First-principles data

## W2V2S7Se (P3m1), neutral V-on-W antisite (site 2 of 2), 36-atom cell, from the pure elements
r²SCAN results
remark: doubtful: it includes the strain energy of another functional's geometry
defect formation energy: -0.2 eV

## Mg₃Ga₁₃ (Amm2, no. 38), V(Mg)⁰ (next to 10 Ga and 2 Mg), 32-atom supercell
PBEsol results
remark: doubtful
density of states within about 0.4 eV of the Fermi energy: 0.409 states/eV per atom

## BaIn₂Te₄ (101) (P4/nbm, no. 125), 13.6 Å thick film
r2SCAN+D4 results
CBM depth below vacuum: 4.1 eV

## rubidium hexabromotitanate(IV) (Rb₂TiBr₆) (Fm-3m, no. 225), V(Rb)⁰, 36-atom supercell
PBEsol results
largest local spin magnetic moment μ_spin: 0.036 Bohr magnetons